Calculated properties

The reaction OH* + MeSO3H → O3SMe* + H2O (surface group's replacement) on α-cristobalite SiO2(101) terminated by 4.9 non-geminal single silanol groups per nm² (1.63 nm² simulation cell) was studied in transition-state theory on ωB97M-V//r2SCAN+rVV10 with a CCSD(T) cluster correction (remark: not checked against measurements), where its log10 of the rate coefficient in s⁻¹ for crossing the barrier out of the adsorbed state at 400 °C equals 5.2.
Within r2SCAN meta-GGA, Mg on Si's site next to a vacancy of N in β-Si3N4 (P63/m) (on the N site with 3 Si neighbours at a mean 1.74 Å, net spin 1 μB at charge -2 and 0 μB at charge -3) (remark: the pair isn't bound at some charges; such values missed their lab check) is found to have an emission bandwidth at 0 K for hole capture by a center of charge -3 of 0.56 eV.
A C atom (in CH3; bonded to 3 H, and to Ga of the surface) of reacted GaMe3 (split into C2H6Ga (on O) and CH3 (on Ga)) on a-InGaZnO4 functionalized with OH at 6.9 groups/nm² (surface coverage 0.86 nm⁻²) was studied in r2SCAN ΔSCF on r2SCAN+rVV10 geometries (remark: its lab check passed, but had no case like this; one small patch, and a learned potential made the glass; the surface is metastable, as it has a lower form; other products may be lower), where its C 1s BE (vs. E_vac of the adsorbate-free surface, one-point calibration to experiment) equals 288.37 eV.
the reaction MoO2(NH2)Cl2* → MoO2(NH2)Cl* + Cl* on β-Mo2N(001) was studied in non-spin-polarized r2SCAN+rVV10//rev-vdW-DF2 (remark: the same calculation in rev-vdW-DF2 missed its lab check; these minima needn't be the lowest), where its forward energy barrier measured from the nearest reactant-side minimum along the reaction path equals 0.079 eV and its reverse reaction barrier, Eb,rev, from the minimum reached by downhill relaxation from the TS to the product side equals 0.226 eV.
an extra Ru atom in organosilicate low-k glass (SiCOH) with one methyl group bonded to each Si (mean of per-cell minimum-energy sites) was studied in PBEsol on r2SCAN geometries (remark: not checked against measurements; the glass is a bond-switching model), where its (0/−1) level relative to the valence band maximum equals 4.46 eV.
Within ωB97X-D3(BJ), gaseous CuCl(CNMe)⁺ (doublet, cation of: chloro(methyl isocyanide)copper) is found to have a zero-point energy of 1.333 eV, a minimum harmonic frequency ω_min of 27 1/cm and a highest harmonic vibrational frequency of 3199 1/cm.
Within HSE06//r2SCAN+rVV10, the removal of one surface atom as SiCl2(g) on Si(100) slab with Cl surface coverage of 8.5 atoms per square nanometre, built from the bare p(2×2) surface with buckled dimers (in-plane supercell area: 1.18 nm2) (remark: not checked against measurements; a rebuilt layer, which a real surface needn't reach; an upper bound) is found to have a ΔE_removal at the most favorable site found, with any ligands drawn from the surface of 1.31 eV.
Within r2SCAN+rVV10, the reaction OH* + aniline → NHPh* + H2O on GaN(0001) with 3/4 ML OH and 1/4 ML H2O on the top-layer Ga atoms (1.05 nm² periodic slab model) (remark: this method missed its lab check on barriers; other bonds change too; the polar slab has an unscreened field; the slab has a lower form) is found to have an activation barrier relative to the adsorbed state of 1.09 eV and a transition-state energy referenced to the reactants at infinite separation of 0.35 eV.